DFT results

1. ZnAs [Pbca]: r2SCAN+rVV10 calculated smallest direct band-gap energy E<sub>g</sub>,dir 1.04 eV
2. La2MgTiO6 [P21/c]: HSE06 calculated smallest direct band-gap energy E<sub>g</sub>,dir 5.01 eV
3. calcium metatantalate [Pnma]: r²SCAN calculated smallest direct band-gap energy E<sub>g</sub>,dir 4.09 eV
4. Ba<sub>4</sub>B<sub>11</sub>O<sub>20</sub>F [Cmc2<sub>1</sub>]: r2SCAN0 calculated smallest direct band-gap energy E<sub>g</sub>,dir 7.78 eV